According to DD-r2SCANH with spin-orbit coupling, Cs3GaPb4 in Cmc2_1, #36 has a theoretical E_gap of 1.4 eV. According to PBE, NdNbB2S in P3m1, #156 (remark: 4f levels left out) has a theoretical E_gap of 0.0 eV. At the HSE06 level, Cs2HgOBr2 in C2/m, #12 shows a theoretical E_gap of 3.8 eV. According to r2SCAN+U, Ta2VO6 in P42/mnm has a theoretical E_gap of 0.8 eV. At the HSE06 level, LiSr2Rh in Fm-3m shows a theoretical E_gap of 0.0 eV. At the HSE06 level, Li2O2·2H2O in Immm shows a theoretical E_gap of 5.2 eV. According to r²SCAN, SrCuSi in P-6m2 has a theoretical E_gap of 0.0 eV. According to HSE06, Li2AgLuCl6 in C2/m has a theoretical E_gap of 5.1 eV. According to PBE, CsCaGeSe3 in Cm, #8 has a theoretical E_gap of 2.2 eV. At the HSE06 level, Rb2Pt3O4 in R-3m, #166 shows a theoretical E_gap of 2.8 eV. At the r²SCAN level, CaCu4Mn3O12 in Im-3 shows a theoretical E_gap of 0.0 eV. According to r2SCAN+D4, nitrogen pentachloride in R3m, #160 has a theoretical E_gap of 2.1 eV. According to DD-RSH-CAM with spin-orbit coupling, NaTlCl2 in R-3m, #166 has a theoretical E_gap of 4.9 eV. According to DD-r2SCANH with spin-orbit coupling, G-La2Si2O7 in P21/c has a theoretical E_gap of 8.5 eV. At the r²SCAN level, Li3AsSe4 in Pmn21 shows a theoretical E_gap of 1.7 eV. According to HSEsol, MoSCl in F-43m, #216 has a theoretical E_gap of 1.8 eV. At the HSE06 level, Cu2HgSiSe4 in Pmn21 shows a theoretical E_gap of 1.1 eV. At the r²SCAN level, calcium yttrium aluminate in Cmc2_1, #36 shows a theoretical E_gap of 4.4 eV. At the DD-RSH-CAM with spin-orbit coupling level, ZnAlPSe in Pbam, #55 shows a theoretical E_gap of 3.0 eV. At the r2SCAN+rVV10 level, BaSr2BN3 in P4mm, #99 shows a theoretical E_gap of 1.2 eV. According to r²SCAN, Cr3O4(OH)F in Cm, #8 has a theoretical E_gap of 0.0 eV. At the r²SCAN level, Cr2SiB2 in P63/mmc shows a theoretical E_gap of 0.0 eV. According to DD-r2SCANH with spin-orbit coupling, K2Cd(N3)4 in C2, #5 has a theoretical E_gap of 6.5 eV. At the r2SCAN+U level, MnFeGaO4 in Cm, #8 shows a theoretical E_gap of 0.4 eV. At the HSE06 level, Ba2HfTiO6 in P4mm, #99 shows a theoretical E_gap of 4.0 eV. In experiments on BaHf0.5Ti0.5O3 (alloy, amorphous), the optical gap is 4.6 eV (film, spectroscopic ellipsometry). According to r2SCAN0, magnesium hafnate in R3c, #161 has a theoretical E_gap of 8.2 eV. At the r²SCAN level, MnZrS2 in P6_3/mmc, #194 shows a theoretical E_gap of 0.0 eV. According to HSE06, dilithium tungstate-IV has a theoretical E_gap of 5.4 eV. As measured, Li2WO4 (R-3) has an optical gap of 3.5 eV (indirect allowed Tauc fit, UV-Vis Kubelka-Munk Tauc plot). At the r2SCAN+rVV10 level, GdAg2 in I4/mmm, #139 shows a theoretical E_gap of 0.0 eV. According to HSE06, PtSnS in R3, #146 has a theoretical E_gap of 1.2 eV. At the HSE06 level, lithium nitridoferrate(II) in Immm, #71 shows a theoretical E_gap of 0.0 eV. According to HSE06, calcium difluoride in P6_3/mmc, #194 has a theoretical E_gap of 8.2 eV. When CaF2 (Fm-3m) is measured, the band gap is 12.0 eV (298 K).